CaMnRuSi2 (space group I-4m2), Al substituting for Si, 1 in 10 | DFT (PBEsol) | density of states within about 0.4 eV of the Fermi level 0.557 states/eV per atom | spin polarisation near the Fermi level -9.51 % | net spin moment of the cell 11.8 μB | largest spin moment on one atom 2.491 μB
ZrRu2Si2 (space group I4/mmm), neutral Si-on-Zr antisite, 25-atom cell | r2SCAN meta-GGA | mean outward shift of the defect site's first shell of neighbours -0.005 Å | largest shift of a host atom 0.217 Å
Ti6V7 (space group R-3m) | DFT-LDA | density of states within about 0.4 eV of the Fermi level 1.829 states/eV per atom
Ca3CrN3 (space group Cmcm), (001) face, 12.5 Å thick | MS-B86bl | electron affinity 2.59 eV
TiRhCoZn (space group F-43m), (110) face, 10.4 Å thick | DFT-LDA | work function 4.85 eV
Ta3W2N5 (space group Amm2), neutral missing nitrogen atom (site 1 of 5), 50-atom supercell | r²SCAN+SOC | density of states within about 0.4 eV of the Fermi level 0.283 states/eV per atom
MgLa2 (space group Cmcm), (100) face, 3.8 Å thick | r²SCAN+D4 | work function 2.88 eV
MgHfSb (space group P4/nmm), (001) face, 7.3 Å thick | DFT (PBEsol) | surface energy 0.63 J/m²
tetragonal Pt2Si | PET-OMat-S (machine-learned potential) | elastic constant C44 54.15 GPa | Poisson's ratio (Hill average) 0.369 | longitudinal speed of sound in a polycrystal 4.396 km/s | transverse speed of sound in a polycrystal 2.004 km/s | elastic Debye temperature 268.4 K
Mg5PdZn2 (space group Fmmm), silver-for-palladium substitution, 1/4 substitution | HSE06 hybrid DFT (remark: doubtful) | density of states within about 0.4 eV of the Fermi level 0.270 states/eV per atom
Ti4BiN2S (space group P-6m2), neutral Ti vacancy (site 2 of 2), 32-atom cell | MS0 | density of states within about 0.4 eV of the Fermi level 0.507 states/eV per atom
Co2Cu3NiAl6 (space group Pm) | DFT (PBEsol) | formation energy -0.44 eV per atom